Computed values

When the reaction SiH3Cl* → SiH3* + Cl* on Mo(111) is calculated with harmonic transition-state theory on rev-vdW-DF2 (remark: this method missed its lab check on barriers; it probably has a faster way to split), the base-10 logarithm of the forward reaction rate constant in s⁻¹ at 200 °C is 12.2, the base-10 logarithm of the forward reaction rate constant in s⁻¹ at 300 °C is 12.2, the base-10 logarithm of the forward reaction rate constant in s⁻¹ at 400 °C is 12.3, the log₁₀(k_−1/s⁻¹), reverse step, per site with θ = 1 for each reacting adsorbate, T = 300 °C is -5.2 and the log10 of the reactive sticking coefficient at 300 °C is 0.0.

We ran harmonic transition-state theory on optB88-vdW//rev-vdW-DF2 on the reaction Rh(acac)(CO)2* → Rh(CO)2* + acac* on Rh(111) precovered with 1.3 acac per nm² (1.57 nm² cell, acac: acetylacetonate) (remark: the same calculation in rev-vdW-DF2 missed its lab check on clean surfaces' barriers; may be too fast, as any rise to the separated fragments isn't counted) and found that its base-10 logarithm of the forward reaction rate constant in s⁻¹ at 200 °C is 2.1, its base-10 logarithm of the forward reaction rate constant in s⁻¹ at 300 °C is 4.2, its base-10 logarithm of the forward reaction rate constant in s⁻¹ at 400 °C is 5.7 and its log10 of the reactive sticking coefficient at 300 °C, neglecting site blocking by the layer is 0.0.

We ran harmonic transition-state theory on r2SCAN+rVV10//rev-vdW-DF2 on decomposition of adsorbed CH3N(CH)CH2 to adsorbed CH3NCH and adsorbed CH2 on Al/Ir-terminated IrAl(110) (remark: the same calculation in rev-vdW-DF2 missed its lab check on barriers) and found that its base-10 logarithm of the forward reaction rate constant in s⁻¹ at 200 °C is 1.1, its base-10 logarithm of the forward reaction rate constant in s⁻¹ at 300 °C is 3.2, its base-10 logarithm of the forward reaction rate constant in s⁻¹ at 400 °C is 4.6 and its log₁₀(k_−1/s⁻¹), reverse step, per site with θ = 1 for each reacting adsorbate, T = 300 °C is 4.6.

When the reaction SiCl* → Cl* + Si* on Ni/Si-terminated NiSi(010) (axes b < a < c) is calculated with harmonic transition-state theory on optB88-vdW//rev-vdW-DF2 (remark: the same calculation in rev-vdW-DF2 missed its lab check on barriers; the saddle is mainly another motion than the bond's breaking), the base-10 logarithm of the forward reaction rate constant in s⁻¹ at 200 °C is 7.3, the base-10 logarithm of the forward reaction rate constant in s⁻¹ at 300 °C is 8.2, the base-10 logarithm of the forward reaction rate constant in s⁻¹ at 400 °C is 8.8 and the log₁₀(k_−1/s⁻¹), reverse step, per site with θ = 1 for each reacting adsorbate, T = 300 °C is 8.7.